DFT results

## orthorhombic ordered TiGa1.5Al1.5 (Pmmm, orthorhombic)
DFT-r2SCAN results
mean Bader basin volume (Ti): 11.6 Å³
mean Bader basin volume (Ga): 19.3 Å³
mean Bader basin volume (Al): 13.7 Å³

## tetragonal Ti2NbAu intermetallic (P4/mmm, tetragonal)
DFT-r2SCAN results
bulk modulus: 149 GPa

## orthorhombic YSc3Rh intermetallic (Pmmn, orthorhombic)
DFT-r2SCAN results
permittivity at 633 nm (ε1): -0.21
permittivity at 633 nm (ε2): 18

## hexagonal Zr5FeSb3 (zirconium iron antimonide) (P6_3/mcm, hexagonal)
DFT-r2SCAN results
field gradient Vzz (Fe): -1.84 ×10²¹ V/m²
field gradient's asymmetry (Fe): 0.06
field gradient Vzz (Sb): -6.33 ×10²¹ V/m²
field gradient's asymmetry (Sb): 0.69
quadrupole coupling size (Sb): 83.1 MHz
highest NQR line (Sb): 23.1 MHz